Simulation summary

α-cristobalite SiO₂(101) with a single-silanol density of 4.9 nm⁻², band of the Si-O stretch of OH bonded to Si (mixed with the torsion of OH bonded to Si; 2 modes per cell) at the reacting site after the step O-H* + Hf(NEtMe)4 → O-Hf(NEtMe)3* + HNEtMe, computational cell 1.6 nm² in area
functional: rev-vdW-DF2
remark: not checked against measurements; the product may have lower forms
surface-normal component of the infrared intensity per cell: 51 km/mol